First-principles data

At the WC level, HfO4W (110) (I41md) (4.8 Å film) shows a conduction band minimum below the vacuum level of 4.3 eV.
At the DFT (r2SCAN) level, the (010) surface of CdSiPAs (Cc) (8.1 Å film) shows a conduction band minimum below the vacuum level of 4.3 eV.
At the DFT (PBEsol) level, Ba5Bi2O2 (010) (C2/m) (11.1 Å film) shows a conduction band minimum below the vacuum level of 2.1 eV.
According to DFT (r2SCAN), CuIrO6Sr2 (100) (I4/m) (10.6 Å film) (remark: not the ground state) has a conduction band minimum below the vacuum level of 5.0 eV.
At the DFT (r2SCAN) level, a nanosheet of ClScSe (Pmmn) (1 layer) shows a conduction band minimum below the vacuum level of 4.5 eV.
At the sX-LDA level, Ag2BaHfSe4 (010) (I222) (11.4 Å film) shows a conduction band minimum below the vacuum level of 4.3 eV.
At the MS-PBEl level, a (010) slab of CGe9 (about 8 Å thick) shows a conduction band minimum below the vacuum level of 4.4 eV.
According to HSE12, the (010) surface of InTiF5 (Imm2) (13.4 Å film) has a conduction band minimum below the vacuum level of 5.0 eV.
According to r2SCAN+D3(BJ), a sheet of 4H-PbI2 (P63mc) (1 layer) has a conduction band minimum below the vacuum level of 3.7 eV.
According to r2SCAN+D3(BJ)-ATM, Ag2SrTe2 (001) (C2/c) (13.5 Å film) has a conduction band minimum below the vacuum level of 3.5 eV.
At the DFT (PBEsol) level, CaMgN3Ta (100) (P21/m) (11.5 Å film) shows a conduction band minimum below the vacuum level of 2.0 eV.
At the r2SCAN+D3(BJ) level, Ca2SrTe3 (001) (Immm) (20.4 Å film) shows a conduction band minimum below the vacuum level of 3.0 eV.
According to r2SCAN+rVV10, the (010) surface of Ga3NP2 (Imm2) (5.5 Å film) has a conduction band minimum below the vacuum level of 4.9 eV.
At the hybrid DFT (HSE06) level, a nanosheet of Sb3ScSe4Te2 (remark: doubtful) shows a conduction band minimum below the vacuum level of 4.7 eV.
According to DFT (r2SCAN), the (100) surface of MgZn2WN4 (I-42m) (7.0 Å film) has a conduction band minimum below the vacuum level of 5.5 eV.
According to hybrid DFT (HSE06), Cs4CuRbSb2 (10-10) (R-3m) (9.1 Å film) has a conduction band minimum below the vacuum level of 1.3 eV.
At the HISS level, Rb2S4ScY (11-20) (P-3m1) (9.8 Å film) shows a conduction band minimum below the vacuum level of 1.6 eV.
According to PBEsol+D3(BJ), potassium monophosphide (100) (P212121) (9.0 Å film) has a conduction band minimum below the vacuum level of 2.3 eV.
According to DFT (r2SCAN), a sheet of Zr2TiPdTe8 has a conduction band minimum below the vacuum level of 4.8 eV.
At the DFT (r2SCAN) level, potassium bismuth disulfide (11-20) (P-3m1) (8.1 Å film) shows a conduction band minimum below the vacuum level of 2.4 eV.
At the TASK level, a sheet of Sb2STe2 (remark: doubtful) shows a conduction band minimum below the vacuum level of 4.0 eV.
According to HSE06+D3(BJ), a nanosheet of Mo2S6Ti (Cm) (1 layer) has a conduction band minimum below the vacuum level of 5.9 eV.
According to hybrid DFT (HSE06), F6MgZn2 (10-10) (P-31m) (4.4 Å film) has a conduction band minimum below the vacuum level of 2.7 eV.
At the hybrid DFT (HSE06) level, CdNa2STe (11-20) (P3m1) (9.1 Å film) shows a conduction band minimum below the vacuum level of 2.6 eV.